When the (110) surface of Heusler ScPd2In (Fm-3m) (9.2 Å film) is calculated with PET-OMAD-S (machine-learned potential), the surface formation energy is 1.19 J m-2.

When PdNb (110) (No. 123) (5.9 Å thin film) is calculated with PET-MAD-S 1.6 (machine-learned potential), the surface formation energy is 2.55 J m-2.

When AgLaO (100) (No. 129) (10.0 Å thin film) is calculated with DFT-LDA (remark: doubtful: it includes the strain energy of another functional's geometry), the surface formation energy is 0.73 J m-2.

We ran r2SCAN meta-GGA on ordered MgS<sub>0.8</sub>Se<sub>0.2</sub> (100) (No. 139) (7.4 Å thin film) and found that its surface formation energy is 0.90 J m-2.

We ran vdW-DF2 on NiCo<sub>2</sub>Rh (100) (No. 139) (5.4 Å thin film) (remark: doubtful: it includes the strain energy of another functional's geometry) and found that its surface formation energy is 1.77 J m-2.

When α-cristobalite GeO<sub>2</sub> (100) (No. 92) (7.5 Å thin film) is calculated with TM (remark: doubtful: it includes the strain energy of another functional's geometry), the surface formation energy is 0.27 J m-2.

When the (001) surface of VAu8 (I4/mmm) (8.0 Å film) is calculated with HSE06 hybrid DFT (remark: not the ground state; doubtful: it includes the strain energy of another functional's geometry), the surface formation energy is 1.02 J m-2.

We ran r2SCAN meta-GGA on IrZrP (100) (No. 62) (13.0 Å thin film) and found that its surface formation energy is 2.48 J m-2.

We ran r2SCAN meta-GGA on the (110) surface of MgSO4 (I41/amd) (11.6 Å film) and found that its surface formation energy is 0.55 J m-2.

When Mo<sub>2</sub>TaCN<sub>2</sub> (11-20) (No. 187) (4.3 Å thin film) is calculated with HSE06 hybrid DFT (remark: doubtful: it includes the strain energy of another functional's geometry), the surface formation energy is 3.31 J m-2.

We ran MACE-MPA-0 (machine-learned potential) on Cu<sub>2</sub>PtCo (110) (No. 99) (7.5 Å thin film) and found that its surface formation energy is 1.69 J m-2.

We ran MACE-MPA-0 (machine-learned potential) on Al<sub>4</sub>Cu<sub>2</sub>Co (010) (No. 8) (5.5 Å thin film) and found that its surface formation energy is 1.49 J m-2.